Simulation summary

At the r²SCAN level, orthorhombic dicalcium silicide (Pnma) shows a vibrational Helmholtz free energy at 50 K of 32 meV atom⁻¹, a vibrational Helmholtz free energy at 100 K of 28 meV atom⁻¹, a vibrational Helmholtz free energy at 200 K of 11 meV atom⁻¹, a vibrational Helmholtz free energy at 298 K of -18 meV atom⁻¹, a vibrational Helmholtz free energy at 600 K of -148 meV atom⁻¹ and a vibrational Helmholtz free energy at 1000 K of -380 meV atom⁻¹.
At the r²SCAN level, BaSiP$_{2}$O$_{8}$ (C2/m) shows a barium phonon band centre of 96 cm⁻¹, a silicon phonon band centre of 505 cm⁻¹, a phosphorus phonon band centre of 665 cm⁻¹ and an oxygen phonon band centre of 549 cm⁻¹.